Calculations on SrAg4AsBi (space group R3m) with SevenNet-0 (machine-learned potential) yield a formation energy per atom of -0.28 eV atom⁻¹.
With GGA-PBEsol, we obtain for TiNbS$_4$ (space group R$\bar{3}$m) an average DOS within approximately ±0.2 eV of the Fermi level of 0.598 states/eV per atom.
With GGA-PBE, we obtain for Li2Cd2NP (space group R3m) (remark: doubtful: it includes the strain energy of another functional's geometry) a formation energy per atom of -0.16 eV atom⁻¹.
With r2SCAN+rVV10, we obtain for CsGeI2Br (space group Pmmm) (+1.6% biaxial strain in the (001) plane, other dimensions held) a computed E$_g$ (direct) of 1.951 eV.